crystal & symmetry & system & theory & remark & top zone-centre optical mode [1/cm] \\
\hline
NbK2O3F & I4mm & - & DFT (PBEsol) & without LO-TO splitting & 781 \\
BaSnBiTaO6 & Cm & - & DFT (PBEsol) & without LO-TO splitting & 764 \\
ZrRh2Li & P4/mmm & +1.2% shear strain between [110] and [001] & DFT (r2SCAN) & without LO-TO splitting & 446 \\
AlIn2N2As & P3m1 & at the lattice parameters of In2AlN2P & PET-OMat-S (machine-learned potential) & without LO-TO splitting & 725 \\
InAlLa2Ba4O2 & I4/mmm & - & hybrid DFT (HSE06) & without LO-TO splitting & 310 \\
PdKRbBr4 & Pmmm & +3.38% shear deformation between [001] and [100] & DFT (PBEsol) & without LO-TO splitting & 257 \\
BaNiO3 & P63mc & +2.4% uniaxial strain along [1-100] & DFT (r2SCAN) & doubtful; without LO-TO splitting & 646 \\
CoIn & Pm-3m & - & AM05 & without LO-TO splitting & 215 \\
RuZrS & F-43m & - & DFT (r2SCAN) & without LO-TO splitting & 233 \\
HgSbP & Cm & -1.6% [010] uniaxial strain & r2SCAN+D3(BJ) & without LO-TO splitting & 360 \\
Al3CuRu2 & Cmmm & - & DFT (PBEsol) & without LO-TO splitting & 391 \\
NbAg2BaS4 & I222 & - & MACE-MPA-0 (machine-learned potential) & doubtful: it relaxed to a cell whose proportions differ from the given one's by over 8%; without LO-TO splitting & 318 \\
NbZrHfTe6 & P3m1 & +1.6% (0001) biaxial strain, out-of-plane dimension fixed & r2SCAN+rVV10 & without LO-TO splitting & 229 \\
MgCd2Zn3Se6 & P3m1 & - & DFT (r2SCAN) & without LO-TO splitting & 319 \\
Al3P2As & Imm2 & at 2 GPa & DFT (r2SCAN) & without LO-TO splitting & 451 \\
Mo5Nb2Ta & I4/mmm & - & PET-OMat-S (machine-learned potential) & without LO-TO splitting & 259 \\
Ca2Ba2SiGeSe8 & Pm & at the lattice parameters of Ba2Ca2SiGeS8 & hybrid DFT (HSE06) & without LO-TO splitting & 473 \\
NiAs-type CuSn & P63/mmc & under biaxial strain of -1.2% in the (10-10) plane & hybrid DFT (HSE06) & without LO-TO splitting & 240 \\
Fe3YLa2Si6 & C2/m & +1.12% shear deformation between [100] and [010] & DFT (r2SCAN) & without LO-TO splitting & 390 \\
Pd2TiCa & P4/mmm & - & DFT (PBEsol) & without LO-TO splitting & 240 \\
ZnSnSrSb2 & Cmc21 & at the lattice parameters of BaSnZnSb2 & DFT (PBEsol) & without LO-TO splitting & 145 \\
GaIn3As4 & R3m & - & DFT (PBEsol) & without LO-TO splitting & 247 \\
Bi2STeBr2 & P3m1 & - & r2SCAN+D3(BJ) & without LO-TO splitting & 241 \\
Co2N & Pnnm & - & HSEsol & without LO-TO splitting & 673 \\
Sc4RuAg3 & P4/mmm & - & PET-OMat-S (machine-learned potential) & without LO-TO splitting & 287 \\
Ti3As4 & Pnma & - & DFT (r2SCAN) & without LO-TO splitting & 293 \\
Y2C3N6 & C2/m & under biaxial strain of -1.5% in the (001) plane & DFT (PBEsol) & without LO-TO splitting & 2092 \\
HgAg2Cl3I & P1 & - & PET-OMat-S (machine-learned potential) & without LO-TO splitting & 213 \\
Mo5Ta & Cmmm & at a pressure of 15 GPa & EAM (force field) & without LO-TO splitting & 295 \\
Hf3GeO8 & C2/m & - & DFT (PBEsol) & without LO-TO splitting & 792 \\
CdTi2 & I4/mmm & at the lattice parameters of Ti2Zn & HISS & without LO-TO splitting & 361 \\
BaMg2O3 & Immm & at 12 GPa & DFT (r2SCAN) & without LO-TO splitting & 615 \\